First-principles data

* Rb3Bi2I6Br3 [P-3m1], (10-10) surface: r2SCAN+rVV10 (remark: perhaps lowered by a distortion) specific surface energy 0.14 J/m2
* Hg4Te3Se [Pmn21], (210) face: r2SCAN+rVV10 specific surface energy 0.22 J/m2
* BaAl4Se7 [Pmn21], (101) face: r2SCAN specific surface energy 0.52 J/m2
* SnGe2Si [I-42d], (001) face: PBEsol specific surface energy 0.92 J/m2
* Mg3Nb2O8 [C2/m], (111) face: r2SCAN specific surface energy 1.04 J/m2
* GdTa3O9 [P21/m], (10-2) surface: r2SCAN specific surface energy 0.89 J/m2
* YGa6 [P4/nbm], (201) surface: r2SCAN specific surface energy 0.76 J/m2
* B2 ZrCo [Pm-3m], (110) face: r2SCAN specific surface energy 2.00 J/m2